Simulation summary

- MgCd3SeSTe2 (Cm): DFT (PBEsol) hole mass (harmonic mean over directions) 0.219 m_e, shear modulus (Hill average) 14.73 GPa, Young's modulus (Hill average) 39.96 GPa, highest zone-centre vibration of the computed cell 304.5 cm⁻¹, energy of mixing from MgCd3S2Te2 and MgCd3Se2Te2 in the Cm structure -1.016 meV/atom, Poisson's ratio (Hill average) 0.357
- AsSeCl (P3m1): rev-vdW-DF2 hole mass (harmonic mean over directions) 0.784 m_e, shear modulus (Hill average) 18.35 GPa, Young's modulus (Hill average) 45.86 GPa, elastic constant C11 85.72 GPa, elastic constant C12 23.29 GPa
- Hg6AsP3Cl4 (P1): r2SCAN+D3(BJ) hole mass (harmonic mean over directions) 0.314 m_e, energy of mixing from Hg3As2Cl2 and Hg3P2Cl2 in the P-1 structure 3.002 meV/atom
- Ge5S2Se2Te (R3m): DFT-LDA (remark: doubtful: the gap is so narrow that the bands may be inverted) hole mass (harmonic mean over directions) 0.344 m_e
- Cs2AlF5 (P4/mmm): MGGAC hole mass (harmonic mean over directions) 4.979 m_e
- CsRbSb2S4 (C2): DFT (PBEsol) hole mass (harmonic mean over directions) 1.912 m_e, shear modulus (Hill average) 5.76 GPa, Young's modulus (Hill average) 15.26 GPa, Poisson's ratio (Hill average) 0.326, longitudinal speed of sound in a polycrystal 2.483 km/s
- Cs3KAu2P2 (Pm): DFT (PBEsol) hole mass (harmonic mean over directions) 1.382 m_e
- MgAg2SiTe4 (I-42m): DFT-LDA hole mass (harmonic mean over directions) 0.170 m_e
- BeZnHg3Te5 (Pm): r2SCAN meta-GGA hole mass (harmonic mean over directions) 0.096 m_e, median energy of the optical transitions 3.578 eV, energy of mixing from BeZn4Te5 and BeHg4Te5 in the R3m structure 6.601 meV/atom
- Ba2PbBr3I3 (P-62m): HSE06 hybrid DFT hole mass (harmonic mean over directions) 0.795 m_e
- HfZr2TiS8 (Pm), atomically thin sheet, 1-layer slab: rVV10 hole mass (harmonic mean over directions) 0.246 m_e
- 2H-WS2, atomically thin sheet, 1-layer slab: r2SCAN+D3(BJ) (remark: doubtful) hole mass (harmonic mean over directions) 0.395 m_e